GeSSe in P3m1 | PBE+D3(BJ) | E_form -0.23 eV/atom
cubic TaAlBa2O6 in Fm-3m | RPBE | E_form -2.78 eV/atom
tetragonal Y2AsPO8 in I-42d | r²SCAN+rVV10 (remark: doubtful: it includes the strain energy of another functional's geometry) | E_form -2.73 eV/atom
Mn2SbBi in P-6m2 | PET-OMat-S (machine-learned potential) | E_form 0.09 eV/atom
monoclinic Pt3IrGeSi3 in Pm | PBEsol | E_form -0.69 eV/atom
Mg2CdFeO4 in P4/mmm | PBEsol | E_form -1.28 eV/atom
tetragonal Ni6FeMn in P4/mmm | PBEsol (remark: doubtful: it includes the strain energy of another functional's geometry) | E_form -0.08 eV/atom
trigonal GeSi11 in P3m1 | SevenNet-l3i5 (machine-learned potential) | E_form 0.01 eV/atom